Simulation summary

Q: What does r2SCAN+rVV10 give for a gain peak (mostly the O-H stretch of hydrogen-bonded OH bonded to Si; the lower in wavenumber of 2 such) in the infrared difference spectrum (after less before, reacting groups only, field normal to the surface, 20 cm-1 line width) of the step Hf-O-H* + GaMe3 → Hf-O-GaMe2* + CH4 (earlier: HfCl4 binds at O-H and loses Cl as HCl, then H2O replaces the grafted group's Cl with OH, releasing HCl (three times)) on α-cristobalite SiO2(101) with 4.9 single silanols per nm² (1.6 nm² cell) (remark: such values missed their lab check in r2SCAN+rVV10; the product may have lower forms)?
A: The vibrational frequency in the harmonic approximation is 3046 cm^-1.

Task: estimate the HSE06 result for a nearest-neighbor H_{i}–Ta_{W} pair in 2H-Se2W (No. 194) (2H polytype, at the measured lattice, charge 0, C2v symmetry, local vibrational mode: the 3rd highest of 3).
Answer: vibrational frequency in the harmonic approximation 804 cm^-1